Simulation summary

Ag2P2O5F2 [C2/c]
functional: r2SCAN+rVV10
mean electron mass: 0.50 electron masses

Ni<sub>2</sub>YP<sub>2</sub> [#129]
functional: r2SCAN
nearest neighbours (Ni–P): 2.24 Å
nearest neighbours (Y–P): 2.99 Å

Rh<sub>2</sub>SrSi<sub>2</sub> [#139]
functional: r2SCAN
resistivity times mean free path along worst axis: 21.2 ×10⁻¹⁶ Ω m²

(C<sub>6</sub>H<sub>10</sub>N<sub>2</sub>)Cl<sub>2</sub> [#2]
functional: r2SCAN+rVV10
elastic constant (C44): 13.0 GPa
elastic constant (C55): 13.5 GPa
elastic constant (C66): 9.0 GPa
elastic constant (C14): 0.4 GPa
elastic constant (C15): 2.1 GPa
elastic constant (C16): 3.4 GPa

Mn<sub>4</sub>Ca<sub>3</sub>Ge<sub>4</sub> [#217]
functional: r2SCAN
largest spin moment within a sphere: 3.52 μB
best other order less best altermagnet: -42 meV per magnetic atom

Ag<sub>2</sub>Ca<sub>4</sub>Ge [#166]
functional: r2SCAN
shear modulus: 20.8 GPa
Young's modulus: 51.9 GPa
Poisson ratio: 0.25
density: 3.86 g/cm³
hydrostatic bulk modulus: 34.4 GPa
universal anisotropy index: 0.13

MgBa<sub>4</sub>Sb<sub>3</sub>O<sub>12</sub> [#229]
functional: r2SCAN
nearest neighbours (Sb–O): 1.98 Å
nearest neighbours (Mg–O): 2.15 Å
nearest neighbours (Ba–O): 2.92 Å

U<sub>3</sub>NaK<sub>3</sub>S<sub>8</sub> [#166]
functional: r2SCAN+rVV10
volume: 27.4 Å³ per atom

C<sub>2</sub>H<sub>7</sub>O<sub>8</sub>PSr [#14]
functional: r2SCAN+rVV10
hole mass (at 14° from the normal to the ab plane): 3.2 m_e
hole mass (at 14° from a): 12 m_e
hole mass (along b): 37 m_e

FrAs<sub>2</sub>S<sub>4</sub> [#2]
functional: r2SCAN+rVV10
calculated least direct gap: 2.20 eV
calculated band gap with spin-orbit coupling: 1.97 eV
calculated least direct gap with spin-orbit coupling: 2.19 eV

In<sub>5</sub>AuCa<sub>6</sub> [#65]
functional: r2SCAN
states at the Fermi level per eV per atom of its element (Ca 3d): 0.35
states at the Fermi level per eV per atom of its element (Au 5d): 0.054
states at the Fermi level per eV per atom of its element (In 5s): 0.047
states at the Fermi level per eV per atom of its element (In 5p): 0.54

MoNb<sub>6</sub>Ta [#65]
functional: r2SCAN
plasma frequency: 6.91 eV
rms Fermi velocity: 5.29 ×10⁵ m/s
resistivity times mean free path: 5.88 ×10⁻¹⁶ Ω m²
lowest plasma frequency: 6.09 eV
highest plasma frequency: 7.92 eV
resistivity times mean free path along best axis: 4.57 ×10⁻¹⁶ Ω m²

Bi<sub>6</sub>ZnBa<sub>2</sub> [#12]
functional: r2SCAN+rVV10
permittivity at 633 nm (ε1): -10
permittivity at 633 nm (ε2): 21

AlY<sub>4</sub>Se<sub>3</sub> [#221]
functional: r2SCAN
colour CIELAB (L*): 65
colour CIELAB (a*): 3
colour CIELAB (b*): -1
colour CIELAB (C*): 3

ordered BaMg<sub>1.5</sub>Zn<sub>0.5</sub>Ge<sub>2</sub> [#115]
functional: r2SCAN
electrons per atom (filled shells, Ba 5p): 6.0
band centre from the Fermi level (filled shells, Ba 5p): -13.57 eV
electrons per atom (filled shells, Zn 3d): 10
band centre from the Fermi level (filled shells, Zn 3d): -7.12 eV
electrons per atom (filled shells, Ge 4s): 1.7
band centre from the Fermi level (filled shells, Ge 4s): -8.10 eV

BiSnPt<sub>2</sub> [#59]
functional: r2SCAN
shear modulus: 36.4 GPa
Young's modulus: 99.6 GPa
Poisson ratio: 0.37
density: 13.8 g/cm³
hydrostatic bulk modulus: 126 GPa
universal anisotropy index: 0.84

Al<sub>2</sub>AgTa [#123]
functional: r2SCAN
plasma frequency: 4.29 eV
rms Fermi velocity: 6.72 ×10⁵ m/s
resistivity times mean free path: 18.9 ×10⁻¹⁶ Ω m²
lowest plasma frequency: 4.01 eV
highest plasma frequency: 4.42 eV
resistivity times mean free path along best axis: 17.7 ×10⁻¹⁶ Ω m²

Au<sub>2</sub>Pd<sub>9</sub>Cr [#123]
functional: r2SCAN
net moment: 0.00 μB per atom

Sn<sub>2</sub>BaCs<sub>2</sub>Se<sub>4</sub> [#12]
functional: r2SCAN+rVV10
mean Bader basin volume (Cs): 38.3 Å³
mean Bader basin volume (Ba): 27.5 Å³
mean Bader basin volume (Sn): 26.2 Å³
mean Bader basin volume (Se): 41.0 Å³

ordered Sr<sub>4</sub>As<sub>0.5</sub>P<sub>2.5</sub> [#82]
functional: r2SCAN+rVV10
shear modulus: 23.7 GPa
Young's modulus: 60.3 GPa
Poisson ratio: 0.27
density: 3.91 g/cm³
hydrostatic bulk modulus: 44.2 GPa
universal anisotropy index: 0.51

TlSc<sub>2</sub>P [#166]
functional: r2SCAN
field gradient Vzz (Sc): 0.41 ×10²¹ V/m²
field gradient's asymmetry (Sc): 0.00
quadrupole coupling size (Sc): 2.21 MHz
highest NQR line (Sc): 0.473 MHz
field gradient Vzz (Tl): -63.1 ×10²¹ V/m²
field gradient's asymmetry (Tl): 0.00

Rh2SbTe2 [P63/mmc]
functional: r2SCAN+rVV10
nearest neighbours (Rh–Te): 2.66 Å
nearest neighbours (Rh–Sb): 2.67 Å

Pd<sub>2</sub>Mg<sub>5</sub>Sc<sub>4</sub> [#10]
functional: r2SCAN
resistivity times mean free path along worst axis: 22.5 ×10⁻¹⁶ Ω m²

Ga<sub>9</sub>Rb<sub>2</sub>Fr [#119]
functional: r2SCAN
electron mass (in the ab plane): 0.42 m_e
electron mass (along c): 0.41 m_e